First-principles data

tungsten substituting for copper at the (211) twin boundary in θ-CuAl<sub>2</sub>, A = 0.74 nm² per solute by r2SCAN (remark: not checked against measurements; may depend strongly on the coverage) => Rice-Wang change in the work of separation per solute atom (negative if embrittling) (solute at its most stable site on either fracture surface) 0.04 eV, change in the work of separation per area (solute at its most stable site on either fracture surface) 0.01 J/m², free-surface segregation energy from a substitutional site in bulk CuAl2 (negative if bound) (solute at its most stable site on either fracture surface) -0.69 eV
β-silicon nitride, Sc-for-Si substitution, charge 0, spin 1/2, about Cs symmetry, nucleus: N with 3 Si at 1.75 to 1.77 Å, 2.83 Å from the atom with the most spin, mean of 2 alike by HSE06 => isotropic ¹⁴N hyperfine coupling a 7.63 MHz, axial ¹⁴N hyperfine coupling b (A∥ = a + 2b) 6.03 MHz, quadrupole coupling eQVzz/h of ¹⁴N -1.25 MHz, field-gradient asymmetry η 0.03, net spin on the atom (in its Voronoi cell) 0.106 electrons, net s spin on the atom (in its PAW sphere) 0.004 electrons